| formula | space group | system | functional | remark | substitutional energy [eV] |
|---|---|---|---|---|---|
| HfSn<sub>3</sub>Se<sub>8</sub> | P-1 | substitutional Sb impurity at the Se site (site 1 of 4), 1 in 16 | LDA | doubtful: it includes the strain energy of another functional's geometry | 1.45 |
| Y<sub>5</sub>Ag<sub>2</sub>In | I4/mcm | substitutional Mg impurity at the In site, 1 in 4 | LDA | doubtful: it includes the strain energy of another functional's geometry | 1.40 |
| ZrIrSn | P-62c | substitutional Mn impurity at the Ir site (10-fold site), 1 in 12 | HSE06 | doubtful: it includes the strain energy of another functional's geometry | 4.16 |
| Ca<sub>2</sub>Nb<sub>3</sub>O<sub>8</sub> | C2/m | substitutional Sb impurity at the Nb site (site 2 of 2), 1 in 6 | HSE06 | doubtful: it includes the strain energy of another functional's geometry | 4.18 |
| Hg<sub>2</sub>Zn<sub>4</sub>STe<sub>5</sub> | P1 | substitutional Al impurity at the Zn site (site 4 of 4), 1 in 12 | PBEsol | - | 0.42 |
| Si2CN4 | Pc | Mg substituting for Si, 1 in 8 | r²SCAN | - | 4.46 |
| MoTiBa$_{2}$O$_{6}$ | I4/mmm | sulfur at the oxygen position (SO), site fraction 1/18 | PBEsol | - | 4.13 |
| W<sub>3</sub>CoB<sub>3</sub> | Cmcm | substitutional Nb impurity at the W site (15-fold site), 1 in 18 | r²SCAN | - | -0.77 |
| Pd<sub>5</sub>S<sub>2</sub> | P-1 | substitutional Cu impurity at the Pd site (10-fold site), 1 in 20 | r2SCAN+rVV10 | doubtful: it includes the strain energy of another functional's geometry | 0.14 |
| YSc2N3 | Pmmn | Al substituting for Sc (site 1 of 2), 1 in 8 | OFR2 | doubtful: it includes the strain energy of another functional's geometry | 2.63 |
| Sb2Se2Te | R3m | Pb substituting for Sb (next to 6 Se), 1 in 14 | LDA | doubtful: it includes the strain energy of another functional's geometry | -0.13 |
| SbSeCl | - | substitutional Br impurity at the Cl site in a sheet, 1 in 12 | r2SCAN+D3(BJ) | - | 0.18 |
| Ca2WO5 | C2 | Ag substituting for Ca, 1 in 8 | r2SCAN+D3(BJ)-ATM | doubtful: it includes the strain energy of another functional's geometry | 7.58 |
| CdZn<sub>3</sub>S<sub>2</sub>Se<sub>2</sub> | P-4m2 | substitutional P impurity at the S site, 1 in 8 | PET-OMAD-S (machine-learned potential) | - | 1.89 |
| Ca<sub>2</sub>SnO<sub>4</sub> | Imma | substitutional Ga impurity at the Sn site, 1 in 4 | SevenNet-0 (machine-learned potential) | - | 1.38 |
| Sr<sub>3</sub>Ga<sub>2</sub>Al<sub>2</sub> | C2/m | substitutional Cd impurity at the Al site, 1 in 8 | r²SCAN | - | 0.22 |